Computed values

Within PBEsol, the (010) facet of Al₂Ga₂NP₃ in #8 (5.5 Å thick film) is found to have a computed energy gap of 0.53 eV.

A 2D sheet of Li₂TeCl₆ in #162 (layer count 1) was studied in HISS+SOC, where its computed energy gap equals 3.88 eV.

The (101̄0) facet of Ga₃Ni₂RhZr₃ in #189 (12.0 Å thick film) was studied in HISS, where its computed energy gap equals 0.00 eV.

Within HSE06, Sc₅RbTe₈ in #12 is found to have a computed energy gap of 1.11 eV.

The (010) facet of Zn₂SnMgO₄ in #8 (6.7 Å thick film) was studied in HSE12, where its computed energy gap equals 3.52 eV.

Within r2SCAN+rVV10, the (001) facet of Sn₂Co₄ScGe₄ in #121 (4.1 Å thick film) is found to have a computed energy gap of 0.00 eV.

Within HSE06, Pd₃Se₄ in #12 is found to have a computed energy gap of 0.00 eV.

Sb₂Te₃ in #164 was studied in HSE06+D3, where its computed energy gap equals 0.60 eV. Experimentally, Sb2Te3 (tetradymite, R-3m) has a band gap of 0.3 eV (298 K).